{"formula": "Sr₄Ti₂MoRuO₁₂", "sg": "No. 139", "xc": "OFR2", "remark": "doubtful: it includes the strain energy of another functional's geometry", "excess enthalpy over a mechanical mixture of P4/mmm Sr₂TiRuO₆ and P4/mmm Sr₂TiMoO₆ [meV atom⁻¹]": -44.46}